DFT results

AM05 predicts that the (10-10) face of ZrNi₃Zn₂ (P-3m1, trigonal) (7.2 Å thick) has a theoretical energy band gap of 0.0 eV.
TASK gives the (010) face of La₂PdIn₂ (C2/m, monoclinic) (6.0 Å thick) a theoretical energy band gap of 0.0 eV.
HISS gives Ba₂SrTaO₆ (C2/m, monoclinic) a theoretical energy band gap of 0.0 eV.
HSE06 gives the (10-11) face of hexagonal close-packed ruthenium (10.2 Å thick) a theoretical energy band gap of 0.0 eV. As measured, bulk Ru (hexagonal, P63/mmc) has a band gap of 0 eV (a metal, no gap).
HISS gives the (010) surface of Sr3Al2Ge2 (Immm) (9.6 Å film) a theoretical energy band gap of 0.0 eV.
PBEsol predicts that CaRhAsF (P4/nmm) has a theoretical energy band gap of 0.0 eV.
HSE12s predicts that the (0001) face of Pt₃Sn (P6₃/mmc, hexagonal) (6.9 Å thick) has a theoretical energy band gap of 0.0 eV.
HSEsol predicts that Sn₂PtSe₆ (R-3, rhombohedral) has a theoretical energy band gap of 1.3 eV.